Computed values

r2SCAN and r2SCAN+rVV10 gives P3 Sc1 Sr3 (space group Pnma) a total (electronic + ionic) dielectric constant of 15.